Simulation summary

Within r²SCAN+rVV10, Pt₃Sn₂Sb (Cmcm) is found to have a theoretical bandgap of 0.00 eV.
TlBiO₃ (R3c) was studied in r²SCAN, from the elastic constants, where its polycrystalline longitudinal sound velocity equals 3.07 km/s, its polycrystalline shear wave velocity vs equals 1.24 km/s and its θD from the elastic constants Cij equals 149 K.